First-principles data

DD-PBE0 gives one added water molecule (whole or as two hydroxyls) in amorphous In-Zn oxide (In:Zn = 1:1) (mean across sites adjacent to voids) (remark: a learned potential made the glass; not checked against measurements, and a related check on crystals missed) an energy of two hydroxyls relative to the intact molecule of -0.67 eV.